First-principles data

## Na2Se4SiZn (space group #82), 2 GPa
DFT (PBEsol) results
mean electron mass: 0.20 electron masses

## GaO6Y3 (space group #36), +1% (001) biaxial strain
DFT (r2SCAN) results
mean electron mass: 0.48 electron masses

## CaS3Sb (space group #148)
N12 results
mean electron mass: 0.93 electron masses

## LiTiPtGa (space group F-43m), on the lattice of LiZrPtGa
DFT (PBEsol) results
mean electron mass: 0.80 electron masses

## GeI3F (space group Pnma), at 4.5 GPa
HSE06+D3(BJ) results
mean electron mass: 0.59 electron masses

## BaMg3O6Sr2 (space group #5)
DFT (r2SCAN) results
mean electron mass: 0.42 electron masses

## LiNaO2Zn (space group #156), under uniaxial strain of -3.6% in the [0001] direction
vdW-DF results
mean electron mass: 0.28 electron masses

## Br2LiO4Sb3 (space group #38), +2% biaxial strain parallel to (100), zero out-of-plane strain
r2SCAN+D4+SOC results
remark: doubtful: the result may have an error that comes from the set-up or the analysis
mean electron mass: 0.80 electron masses